Simulation summary

We ran transition-state theory on PBEsol on a single W adatom on the Mo_0.75Cr_0.25 top layer of Mo(110) (remark: not checked against measurements; the added element's arrangement is assumed) and found that its Γ_hop per path in the easiest direction at 25 °C is 1.3e-10 s⁻¹, its Γ_hop per path in the easiest direction at 100 °C is 3.6e-06 s⁻¹, its Γ_hop per path in the easiest direction at 250 °C is 0.42 s⁻¹ and its Γ_hop per path in the easiest direction at 400 °C is 270 s⁻¹. We ran transition-state theory on r2SCAN+rVV10 on a single Co adatom on the Ta_0.75Ag_0.25 top layer of Ta(110) (remark: not checked against measurements; functionals disagree on its spin; the added element's arrangement is assumed) and found that its Γ_hop per path in the easiest direction at 25 °C is 0.40 s⁻¹, its Γ_hop per path in the easiest direction at 100 °C is 150 s⁻¹, its Γ_hop per path in the easiest direction at 250 °C is 130000 s⁻¹ and its Γ_hop per path in the easiest direction at 400 °C is 5.8e+06 s⁻¹. When an isolated Fe adatom on Pt(100) is calculated with transition-state theory on RPBE with r2SCAN+rVV10's prefactor (remark: the same calculation in r2SCAN+rVV10 missed its lab check on barriers), the Γ_hop per path in the easiest direction at 25 °C is 1e-06 s⁻¹, the Γ_hop per path in the easiest direction at 100 °C is 0.0057 s⁻¹, the Γ_hop per path in the easiest direction at 250 °C is 110 s⁻¹ and the Γ_hop per path in the easiest direction at 400 °C is 25000 s⁻¹.